Computed values

With r²SCAN, we obtain for Rb2Al2Sb2O7 in P-3m1 a basal-plane hole effective mass of 7.7 m_e and a hole effective mass along c of 3.0 m_e. Calculations on CsVCl3 in P63/mmc with r²SCAN+U+rVV10 yield a basal-plane hole effective mass of 18 m_e and a hole effective mass along c of 10 m_e.